formula; symmetry; system; method; theoretical Eg [eV]
K2SnHfSe4; Cmmm; P2/m order with 62% unlike pairs; B1WC; 1.18